Calculated properties

| Compound | Symmetry | Method | Result |
|---|---|---|---|
| Cs3RbS2 | P-4m2 | r²SCAN | cell length a 5.708 Å; lattice parameter c 8.071 Å; mass per unit volume 3.462 g/cm^3; mean nearest-neighbour (NN) spacing 3.486 Å; shortest Cs–X distance (X in the first shell) 3.467 Å; longest Cs bond length in the first coordination shell 3.524 Å |
| Al4AuCu | I422 | GGA-PBEsol | formation enthalpy -0.21 eV per atom |